V2W3C (P4_132)
functional: GGA-PBE
lattice constant a: 6.873 Å

ordered Ge0.4Si0.6 (R3m), biaxial ε_∥ = +2.4%, (0001) plane
functional: GGA-PBE
lattice constant a: 4.036 Å
lattice constant c: 47.87 Å
density: 3.386 g/cm³
mean distance to the nearest neighbour: 2.413 Å
shortest distance from Ge to its first shell of neighbours: 2.422 Å
longest distance from Ge to its first shell of neighbours: 2.490 Å

B8 BaO, [1-100] axis strained uniaxially by -0.8%
functional: GGA-PBEsol
lattice constant a: 3.728 Å
lattice constant c: 6.543 Å
density: 6.427 g/cm³
mean distance to the nearest neighbour: 2.698 Å
shortest distance from Ba to its first shell of neighbours: 2.698 Å
longest distance from Ba to its first shell of neighbours: 2.714 Å
experiment: unstrained BaO (Fm-3m): density 5.992 g/cm³

ordered Si0.5Ge0.5NF (Cmmm), P = 4.5 GPa
functional: PBE+D3(BJ)
lattice constant a: 5.806 Å
lattice constant b: 7.130 Å
lattice constant c: 2.835 Å
density: 4.718 g/cm³
mean distance to the nearest neighbour: 1.867 Å
longest distance from N to its first shell of neighbours: 1.810 Å